Computed values

When a neutral In vacancy (site 2 of 2) in CaIn6Sn (space group P4/mmm) (32-atom cell) is calculated with HSE06, the density of states within about 0.4 eV of the Fermi level is 0.393 states/eV per atom.

We ran HSE06 on the Mo_Ti defect in B11 TiAu (space group P4/nmm, No. 129) (site fraction 1/16) and found that its density of states within about 0.4 eV of the Fermi level is 0.374 states/eV per atom.

We ran DD-PBE0 on K2ScTlI6 (space group R3) and found that its computed widest gap near the Fermi level is 3.861 eV and its computed gap between filled and empty levels is 3.861 eV.

When trigonal Mg6Ir2Ag (space group P-3m1, No. 164) is calculated with r2SCAN-L (remark: doubtful: it includes the strain energy of another functional's geometry), the formation energy is -0.3 eV/atom.

As measured, Ni (P63/mmc) has a = 2.495, c = 4.048 Å (hcp, 298 K). When hexagonal close-packed Ni is calculated with r²SCAN, the lattice constant a is 2.441 Å and the lattice constant c is 4.079 Å.

When Bi substituting for Sn in SnWO5 (space group C2) (1 in 4) is calculated with r²SCAN, the substitution energy is 2.9 eV.

We ran r2SCAN+rVV10 on the trigonal RbMgCrF6(11-20) surface (space group P312, No. 149) (d_slab = 10.5 Å) and found that its largest spin moment on one atom is 2.549 μB.

We ran BLYP on hexagonal TiFeAs (space group P-62m, No. 189) and found that its density of states within about 0.4 eV of the Fermi level is 0.841 states/eV per atom.

We ran HSE06 on the Cd_As defect in cubic Cu3AsS4 (space group P-43m, No. 215) (site fraction 1/4) and found that its substitution energy is 0.6 eV.

When the Ge_Bi defect in tetragonal Ni5GaBi (space group P4/mmm, No. 123) (site fraction 1/4) is calculated with r2SCAN+SOC, the density of states within about 0.4 eV of the Fermi level is 0.707 states/eV per atom.

When the Cd_Sn defect in tetragonal RhSn2 (space group I4/mcm, No. 140) (site fraction 1/16) is calculated with N12 (remark: doubtful: it includes the strain energy of another functional's geometry), the substitution energy is 0.6 eV.

We ran vdW-DF-cx on the tetragonal Fr2RbNbTe4(1 0 0) surface (space group I-42m, No. 121) (d_slab = 18.4 Å) (remark: doubtful: the cells may differ in a second way, such as a distortion that only some of them made, so their differences needn't come from the stated change) and found that its electron affinity is 3.6 eV.